{"formula": "chalcopyrite CdSnP2", "sg": "I-42d", "case": "interstitial Sn", "xc": "r2SCAN+rVV10 with HSE06 band edges", "remark": "further charges may be stable", "(+2/+1) thermodynamic transition level above the valence band edge [eV]": 0.82, "(+2/+1) thermodynamic transition level below the conduction band edge [eV]": 0.38, "(+1/0) thermodynamic transition level above the valence band edge [eV]": 0.91, "(+1/0) thermodynamic transition level below the conduction band edge [eV]": 0.29}
{"formula": "LaCs3Br6", "sg": "#15", "case": "(100) surface plane, terminated by 0.5 Cs (out of 2 Cs) over 3 Br, Cs, La, Cs, 3 Br, 2 Cs and 2 Br, from the bulk band edges", "xc": "DFT-HSE06", "conduction band minimum below the vacuum level [eV]": 0.33}
{"formula": "Mg2GeO4", "sg": "#62", "case": "Mg_i defect, at the chemical potential limit most favorable to the defect", "xc": "r2SCAN with HSE06 band edges", "remark": "further charges may be stable", "formation energy for E_F in the middle of the band gap [eV]": 1.69}
{"formula": "FeWTe2", "sg": "P3m1", "xc": "r2SCAN+rVV10", "basal spacing of the crystal [Å]": 6.92, "distance of closest approach between atoms of different layers [Å]": 3.93}
{"formula": "GaInO3 II", "case": "Mg_In defect", "xc": "r2SCAN with HSE06 band edges", "emission linewidth at 300 K for electron capture by the 0 charge state [eV]": 0.62}
{"formula": "BaTi4O9", "sg": "Pmmn", "case": "interstitial Ti", "xc": "DFT-HSE06", "remark": "further charges may be stable", "E_ZPL (hole capture, initial charge +3) [eV]": 3.35, "E_rel (h⁺ capture at q = +3) [eV]": 1.01, "average phonon energy for hole capture in charge state +3 [meV]": 78, "Huang–Rhys factor (lower bound) for hole capture in the +3 charge state": 12.9, "classical activation energy for non-radiative capture of a hole by the defect with charge +3 [eV]": 1.35, "PL peak position for radiative hole capture by the +3 charge state [eV]": 2.34}
{"formula": "WTe3", "sg": "P21/c", "xc": "r2SCAN+rVV10", "overall nucleus-to-nucleus thickness of the 2D sheet [Å]": 4.22, "basal spacing of the crystal [Å]": 7.29, "distance of closest approach between atoms of different layers [Å]": 3.85}
{"formula": "ZnK4As2", "sg": "#166", "case": "K_i defect, at the chemical potential limit most favorable to the defect", "xc": "r2SCAN+rVV10 with HSE06 band edges", "formation energy for E_F in the middle of the band gap [eV]": -0.53}